Simulation summary

near-interface N dangling bond back-bonded to two Si for Si3N4 on polar Al0.25Ga0.75N faces, 1.8 Å deep in a-Si3N4 on N-face Al0.25Ga0.75N (000-1), interface 2 by TASK (remark: one site in one model; shallow levels aren't counted) → stable defect charge at EF − EV = 0, with EV that of Al0.25Ga0.75N 0.00 e, charge state with the lowest formation energy for EF at the CBM of Al0.25Ga0.75N -1 e